First-principles data

PBEsol predicts that Sn-for-Co substitution at the coincidence-site-lattice interface of CoSi₂(111) (Si-terminated) and β-Si₃N₄(0001) (solute coverage 1 atom per 0.49 nm², 4:1 coincidence cell, 0° rotation, Si₃N₄ strained -1.2% and -1.2%) (remark: not checked against measurements; an idealized interface, with no sites tried inside the Si3N4; depends on the coverage, as the cell is narrow) has a segregation energy from a substitutional site in bulk CoSi2 (negative if bound) (most stable site) of -1.62 eV.
r²SCAN predicts that the manganese–lithium complex (Mn_Ga–Li_Ga) in GaN (charge 0, Cs symmetry, local vibrational mode: the 6th highest of 7, mostly of atoms other than the defect's Li, in a phonon gap) has a share of the mode's kinetic energy (on an N 2.21 Å from the defect's Li) of 0.71, a share of the mode's kinetic energy (on a nearby Mn) of 0.06, a share of the mode's kinetic energy (on the defect's Li) of 0.05 and a share of the mode's kinetic energy (on a nearby N) of 0.03.